Computed values

Q: What does r²SCAN give for the 197Au Mössbauer spectrum of HfZrAuC (R3m)?
A: The QS(Au) is -3.51 mm/s, the EFG V_zz (Au) is -33.1 ×10²¹ V/m² and the asymmetry parameter η of the Au EFG tensor is 0.00.

Q: What does r²SCAN+U give for rhombohedral BaMoF6 (R-3, No. 148)?
A: The energy above hull (E_hull) is 66 meV atom⁻¹.

Q: What does r²SCAN with HSE06 band edges give for F incorporated on the O sublattice (F_O) in orthorhombic Ba2SrO3 (Immm, No. 71) (4j site at (0.5, 0, 0.15), most favorable growth conditions for the defect) (remark: further charges may be stable)?
A: The ΔE_f(q = 0) with the Fermi energy at the VBM is 0.48 eV.

Q: What does r²SCAN give for cubic Ba2ScSnO6 (Fm-3m, No. 225)?
A: The shear elastic modulus is 62.3 GPa, the Young's modulus E is 163 GPa and the A^U is 0.32.

Q: What does r²SCAN + SOC give for Cu3Au-type MnPd3?
A: The Mn orbital moment for magnetization along the c axis is 0.014 μB, the Pd orbital moment for magnetization along the c axis is 0.013 μB, the orbital moment per Mn atom (M ∥ a) is 0.014 μB and the orbital moment per Pd atom (M ∥ a) is 0.013 μB.

Q: What does HSE06 give for interstitial Ag in amorphous Ga2O3 (mean over sites) (remark: this method failed its lab check; a learned potential made the glass; only 2 of 6 sites gave a value)?
A: The U_eff (q = +2) is 0.40 eV.

Task: estimate the r²SCAN result for orthorhombic HfZr2Ir2In3 (Amm2, No. 38).
Answer: EFG V_zz (Hf) 29.6 ×10²¹ V/m², magnitude of the Hf quadrupole coupling constant 2416 MHz and highest pure quadrupole resonance frequency of hafnium 513 MHz

Q: What does r²SCAN give for Li3Mn2Cl8 (C2/m)?
A: The spin-wave stiffness constant D is 84 meV Å² and the A_exch is 1.1 pJ/m.

Task: estimate the HSE06 + SOC result for electron carriers in tetragonal AgCu2SbSe4 (I-42m, No. 121).
Answer: 600 K Seebeck coefficient when doped to 1e+18 carriers per cubic centimeter -227 μV K⁻¹, 600 K Seebeck coefficient when doped to 1e+19 carriers per cubic centimeter -164 μV K⁻¹ and 600 K Seebeck coefficient when doped to 1e+20 carriers per cubic centimeter -116 μV K⁻¹

Task: estimate the DD-RSH-CAM result for F on Te's site in OsTe2 (Pnnm).
Answer: charge-state transition level (+1/0) referenced to the VBM 0.14 eV, charge-state transition level (+1/0) under the CBM 0.86 eV, charge-state transition level (0/-1) referenced to the VBM 0.40 eV and charge-state transition level (0/-1) under the CBM 0.59 eV

Task: estimate the r²SCAN result for trigonal CaPt2ZnSi2 (P-3m1, No. 164).
Answer: EFG V_zz (Pt) 14.6 ×10²¹ V/m² and asymmetry parameter η of the Pt EFG tensor 0.00

Q: What does r²SCAN+rVV10 give for tetragonal ZnGeP2(101)/tetragonal CuGaSe2(101), fit 2?
A: The interface dipole energy is -0.08 eV.